DFT results

When a neutral Si-on-Ge antisite in SnSiGe2 (I-42d) (under -3% of biaxial strain in the (001) plane, 32-atom cell, from the pure elements) is calculated with revPBE+D3(BJ) (remark: doubtful: it includes the strain energy of another functional's geometry), the defect formation energy is 0.09 eV.